r2SCAN on HSE06 geometries run on wurtzite GaN (space group P6_3mc, #186), Ca_{Ga}–Cd_{Ga} complex, charge -1, spin 1/2, about Cs symmetry finished: total net spin on calcium atoms = 0.03 electrons, total net spin on cadmium atoms = 0.02 electrons, total net spin on gallium atoms = -0.02 electrons, total net spin on nitrogen atoms = 0.96 electrons
DD-PBE0 on HSE06 geometries run on bixbyite In2O3, Br_{O}, charge +2, spin 1/2, about C1 symmetry, nucleus: In with 6 O at 2.13 to 2.28 Å, 2.28 Å from the atom with the most spin (remark: the isotropic part lacks core polarization) finished: ¹¹⁵In isotropic hyperfine constant = -55.9 MHz, axial component of the ¹¹⁵In hyperfine tensor, (A∥ − a_iso)/2 = -1.88 MHz
LDA run on monoclinic (P21/c) HfO2 with Sc on 9.38% of the cation sites and P on 9.38% of the cation sites, stress-free, one quasi-random Hf26Sc3P3O64 cell (remark: not checked against measurements) finished: energy difference from the polar Pca2_1 phase, E − E(Pca2_1) = -51.4 meV per formula unit
DD-r2SCAN run on alpha-Al2O3 (space group R-3c), Zr on Al's site, net spin 0 μB at charge +1 and 1 μB at charge 0 (remark: the carrier changes its orbital on the way; such barriers missed their lab check, and real ones can be far lower) finished: Marcus electron-capture barrier, q = +1 = 0.65 eV
DD-PBE0 on HSE06 geometries run on monoclinic HfO2 (space group P2_1/c, #14), Lu_{Hf}–Ti_{Hf} complex, charge +2, spin 3/2, about C1 symmetry, nucleus: Ti with 7 O at 1.83 to 2.21 Å, part of the defect, 2.12 Å from the atom with the most spin (remark: transition-metal guests' couplings missed their lab check; the orbital term is left out, and may be large) finished: ⁴⁷Ti anisotropic hyperfine coupling b (A∥ = a + 2b) = -0.05 MHz
optB86b-vdW on r2SCAN geometries run on hafnium carbide HfC (space group Fm-3m, #225), La diffusion by exchange with a vacancy, on Hf's site, paired with a vacancy of Hf (remark: the same calculation in r2SCAN missed its lab check; an upper bound; a lower path may be missing) finished: Ea for diffusion at constant cv = 2.37 eV
LAK ΔSCF on r2SCAN geometries run on a-InGaZnO4 obtained at a quenching rate of 3 K ps⁻¹, hydroxyl's O at interstitial H (charge -1; with two electrons trapped on metals) (remark: a learned potential made the glass; without the cell's charged background, about 0.2 eV higher per unit of positive charge; some sites may ionize in a larger cell; some sites aren't minima in HSE06; most sites include a lasting rearrangement of the glass; most sites are probably less stable than at charge +1) finished: average O 1s BE shift for the 4 sites with 1 In and 1 Zn nearest neighbors (vs. the O mean in the defect-free film) = 0.41 eV
r2SCAN+rVV10//rev-vdW-DF2 run on the reaction Si2H6* → SiH3SiH2* + H* on Si-terminated tetragonal MoSi2(112) precovered with 6.5 Br per nm², 1.24 nm² cell (remark: the same calculation in rev-vdW-DF2 missed its lab check on clean surfaces' barriers; the surface itself rearranges; the layer has a lower arrangement that the search missed) finished: forward activation barrier from the adsorbed reactant = 0.85 eV
r²SCAN run on V_O with NH added, near the amorphous La2O3/amorphous SiO2 interface, 0.5 Å into the amorphous La2O3 from interface 1 (remark: one site in one model; a nearby site is lower; a lower state of another sort isn't counted; a lower structure may be missing; the passivant doesn't stay bonded at the defect; its depth differs with its charge; not checked against measurements) finished: NH binding energy (positive = bound) vs. the free radical, charge state +2 before and after = 5.77 eV
r²SCAN run on an extra Au atom in amorphous SiO2, charge +2, Fermi level at mid-gap, mean over cells' lowest sites (remark: not checked against measurements; a learned potential made the glass) finished: incorporation energy with respect to bulk Au = 6.92 eV, E_sol (ref. free Au atom) = 3.49 eV
PBEsol ΔSCF on r2SCAN geometries run on hexagonal BN, B_{N}–B_{N} complex, at the measured lattice, charge 0, atom: B with 2 N at 1.45 to 1.48 Å and 1 B at 1.76 Å, bonded to the defect's own B (remark: such values missed their lab check, which had only other elements) finished: B 1s core-electron binding energy shift (ΔCEBE) relative to the pristine lattice = -0.21 eV
r²SCAN run on amorphous In-Ga-Zn-O (In:Ga:Zn = 1:4:1), Ga atom (bonded to 4 O; 2.89 Å from the defect) at an O vacancy holding two H (charge 0; as two H on metals; the missing O was bonded to 1 In, 1 Ga and 1 Zn; nearest metals Ga at 1.7 Å, Zn at 2.1 Å, In at 2.3 Å, Ga at 3.3 Å and Ga at 3.7 Å) (remark: such values missed their lab check; a learned potential made the glass) finished: gallium-71 quadrupolar coupling C_Q = 17.1 MHz, asymmetry parameter η of the electric field gradient tensor = 0.16
r²SCAN run on Ga_Si substitutional defect near the SiO2/GaN interface, polar-face model, 2.0 Å into the amorphous SiO2 from interface 1, the Ga face, (0001), of GaN against SiO2, at a site bonded to 4 O, Fermi level at the VBM of GaN, against α-Ga and Si (remark: one site in one model; not checked against measurements) finished: formation energy of the 0 charge state = 5.21 eV, formation energy of the -1 charge state = 5.66 eV
GGA-PBEsol run on Ir(111) with 0.25 ML of O in fcc hollows, (2×2), band of the O-H stretch of weakly hydrogen-bonded OH bonded to two Ir (one mode per cell) at the reacting site after the step Ru(EtCp)2 → C14H17Ru* + H* (Ru(EtCp)2 dissociates at a C-H bond of an ethyl's CH3), 1.0 nm² cell (remark: the product may have lower forms) finished: mean length of the bonds involved in the stretch = 0.985 Å
ωB97M-V/C-PCM//B3LYP-D4 run on wet-chemical Si-Si bond oxidation by aqueous peracetic acid in a Si(OH)3-SiF3 cluster representing silicon, 3 further explicit waters, etchant at 1 mol/L, multistep oxidation (remark: this method missed its lab check) finished: activation free energy at 25 °C (largest rise from the reactants or any earlier minimum) = 40.5 kJ/mol, log10 of the Eyring rate constant per bond (s⁻¹) at 25 °C and 1 M etchant = 5.7
RPBE//rev-vdW-DF2 run on CH3OH* dissociating to CH2OH* + H* on Al/Cu-terminated θ-CuAl2(101) (remark: not checked against measurements) finished: energy of reaction with all species adsorbed separately = 0.51 eV
HSE run on Si on Hf's site near the interface of monoclinic HfO2(001) on amorphous SiO2, 1.3 Å into the monoclinic HfO2 from interface 1, at a site bonded to 7 O (remark: one site in one model; this method missed its lab check) finished: isotropic 17O hyperfine parameter at the most spin-polarized atom in charge state +1 = -61.0 MHz
r²SCAN run on Al_i in amorphous GeSe, charge +2, mean over cells' lowest sites (remark: a learned potential made the glass; charge or spin leaves the guest in some cells) finished: net Bader charge of Al = 2.20 e, total magnetisation = 1 μ_B
TASK on r2SCAN+rVV10 geometries run on shorted PbZr0.5Ti0.5O3-based FeCAP (P4mm phase, (001) orientation) with Rh(001) electrodes, 17 cation planes thick, ending in PbO, ordered alloy, fcc Rh strained to fit the film, single domain (remark: not checked against measurements; the electrode is strained by up to 6.0%; an interface reacted) finished: Ez in the film (+z along the out-of-plane polarization) = 0.2 MV/cm
DD-PBE0 on HSE06 geometries run on monoclinic ZrO2 (space group P21/c), C on O's site next to Sc on Zr's site, charge +1, spin 1, on the O site with 3 Zr at a mean 2.09 Å, about C1 symmetry, nucleus: Sc with 6 O at 2.03 to 2.22 Å and 1 C at 2.37 Å, part of the defect, 2.37 Å from the atom with the most spin (remark: not checked against measurements; the sign means little, as η is near 1) finished: CQ(⁴⁵Sc) = 15.2 MHz
HSE06 (relaxed in HSE06) run on nitrogen incorporated in place of oxygen in an amorphous In-Zn-O network (In-to-Zn ratio of 1 to 2), at an O site originally bonded to Zn at 1.94 Å, In at 2.17 Å, In at 2.17 Å, Zn at 2.32 Å, Fermi level at the conduction band minimum, against ½N2 and ½O2 (remark: a learned potential made the glass; not checked against measurements, and a related check on crystals missed; one site in one model) finished: energy required to form the defect in charge state 0 = 4.67 eV
GGA-PBEsol run on Co (space group P6_3/mmc, #194), under a constant hydrostatic pressure of 4 GPa, in tension along [0001], other stresses relaxed, stress and strain counted from the hydrostatic state (remark: past the first instability in PBEsol) finished: transverse strain along [2-1-10] at 27.5% tensile strain = -3.4 %, transverse strain along [2-1-10] at 30% tensile strain = -3.6 %, transverse strain along [2-1-10] at 32.5% tensile strain = -3.8 %, transverse strain along [2-1-10] at 35% tensile strain = -3.8 %
HSE06 ΔSCF on r2SCAN+rVV10 geometries run on (OH + H)/Si0.5Ge0.5(100) (Si–OH and Ge–H on each dimer, alternate sides of the row), Cl atom (bonded to Si of the surface) of reacted ClF3 (split into Cl (on Si) and 3 × F (on Si)), coverage 0.82 per nm² (remark: not checked against measurements; one random arrangement of the alloy; other products may be lower) finished: ΔBE(Cl 2p3/2) vs. gas-phase ClF3 (reference Cl bonded to 3 F) = -8.73 eV
rev-vdW-DF2 + harmonic transition-state theory run on inward diffusion of P at the Si-terminated Mo3Si(110) surface, 1.5 P atoms/nm², from its most stable site on the surface to that up to 2.15 Å deep (remark: not checked against measurements; the saddle leads to a state with a displaced host atom) finished: decadic logarithm of the 200 °C rate coefficient in s⁻¹ = -19.4, decadic logarithm of the 300 °C rate coefficient in s⁻¹ = -13.9, decadic logarithm of the 400 °C rate coefficient in s⁻¹ = -10.0
HSE run on diamond-cubic Ge (space group Fd-3m, #227), Ga_{Ge}–N_{Ge} complex, in its lowest form at each charge finished: algebraically smallest eigenvalue of Pij, the elastic dipole tensor, in the 0 charge state (positive if the crystal expands) = -12.1 eV, median of the three elastic dipole tensor eigenvalues for the defect with charge 0 (positive when the crystal tends to expand) = -12.1 eV, largest principal value of the elastic dipole tensor in charge state 0 (positive for lattice expansion) = -11.8 eV
r2SCAN+rVV10 run on clean β-Ga2O3(010), reaction Ga* + 3 HCl(g) + PEt3(g) → Ga vacancy holding 3 H + GaCl3(PEt3)(g) at a top Ga atom (originally bonded to 3 O), 1.37 nm² cell (remark: not checked against measurements; the surface is metastable, as it has a lower form) finished: ΔE_rxn per atom removed (overall reaction) = -5.74 eV
r2SCAN+rVV10 run on HfF4(100), ligand transfer F* + WCl6 → Cl* + WFCl5, which hands Cl to a top Hf atom (originally bonded to 6 F), 1.52 nm² cell (remark: not checked against measurements) finished: adsorption energy before reaction (negative if bound) = -0.90 eV, energy of reaction between the separated reactants and the separated products = -0.02 eV, reaction energy from the separated reactants to the adsorbed products, before desorption = -0.89 eV, energy to desorb the gaseous product = 0.86 eV
r2SCAN+rVV10 run on NaCl-type AlN with 16.7% Be and 16.7% Zr substitution on the cation sublattice, stress-free, one quasi-random Al32Be8Zr8N48 cell (remark: not checked against measurements) finished: lattice parameter a = 4.161 Å
r2SCAN+rVV10 run on antipolar orthorhombic Pbca HfO2 with a holmium cation fraction of 12.5% and a compensating oxygen-vacancy concentration of 3.12% of O sites, stress-free, one quasi-random Hf28Ho4O62 cell (remark: not checked against measurements) finished: min(apc, bpc, cpc) = 5.040 Å, pseudocubic lattice parameter bpc, with apc ≤ bpc ≤ cpc = 5.108 Å, longest pseudocubic lattice parameter = 5.243 Å
r2SCAN+rVV10 on rev-vdW-DF2 geometries run on bare (10-10) surface of AlN, ordered monolayer of the thiol C11H22S (R-SH → RS* + H*, R = undec-10-enyl, H* on a surface anion), 2.59 molecules per nm², 2 per cell (remark: not checked against measurements) finished: ΔE_rxn per molecule (vs uncoated surface + gas, negative if favourable) = -3.98 eV
r²SCAN run on Os-Al compound OsAl (space group Pm-3m, #221), Be diffusion by exchange with a vacancy, on Al's site, paired with a vacancy of Al (remark: not checked against measurements; an upper bound; activation energies built on it missed their lab check) finished: migration energy for three-dimensional diffusion = 3.82 eV, highest saddle-point energy for solute jumps, relative to the most stable solute–vacancy pair = 3.14 eV
rev-vdW-DF2 run on clean Mo(110) single-crystal surface, ordered monolayer of the thiol C7H8S (R-SH → RS* + ½ H2, R = benzyl), 4.09 molecules per nm², 2 per cell (remark: this kind of calculation missed its lab check) finished: ML thickness (top atom of uncoated substrate to top atom of film, leaving out H) = 6.6 Å